First-principles data

| Formula | Symmetry | Case | Theory | Remark | log₁₀ Keq for the pairing reaction X + Y ⇌ XY at 100 °C (dilute limit, concentrations normalized per host atom) | log₁₀ Keq for the pairing reaction X + Y ⇌ XY at 400 °C (dilute limit, concentrations normalized per host atom) |
|---|---|---|---|---|---|---|
| Ru | P63/mmc | Al-Al pair (Al on Ru's site), 96-site supercell | PBEsol on rescaled r²SCAN geometries | not checked against measurements; the interaction reaches far, so further shells and periodic images may matter; only an order of magnitude, with no vibrational entropy | 2.3 | 1.7 |